Simulation summary

Formula, Space group, Case, Functional, Formation enthalpy [eV]
Pt2Mo, Immm, "neutral Pt vacancy defect, Pt-rich conditions", DFT-r2SCAN, 2.2
Ti4Sr3BaO12, I4mm, "neutral Ba vacancy defect, Ba-rich conditions", DFT-r2SCAN, 9.0